Within r2SCAN meta-GGA, a Ga atom (bonded to 4 O; to 5 O without the defect; 2.26 Å from the defect) at an O vacancy holding one H (charge +1; as H on metal; the missing O was bonded to 2 Ga and 2 Zn; nearest metals Zn at 1.7 Å, Ga at 1.7 Å, Ga at 2.3 Å, Zn at 2.6 Å and Zn at 3.6 Å) in amorphous InGaZnO4 (remark: not checked against measurements; a learned potential made the glass; without the cell's charged background, about 0.2 eV higher per unit of positive charge; with the core hole its sign may differ) is found to have an initial-state chemical shift of the Ga 1s binding energy from its mean in the defect-free film of -0.04 eV and a Ga 1s binding energy shift in the initial-state approximation, relative to the same atom without the defect of -0.17 eV.